Simulation summary

Calculations on RuSi in Pm-3m, #221 ([111] tensile test at a constant confining pressure of 4 GPa, other stresses relaxed, stress and strain measured from the hydrostatically compressed state) with r²SCAN (remark: past the first instability in r2SCAN) yield a volumetric strain at a tensile strain of 10% of 3.8 %, a volumetric strain at a tensile strain of 12.5% of 4.9 %, a volumetric strain at a tensile strain of 15% of 5.9 %, a volumetric strain at a tensile strain of 17.5% of 6.9 %, a volumetric strain at a tensile strain of 20% of 7.9 % and a volumetric strain at a tensile strain of 22.5% of 8.9 %.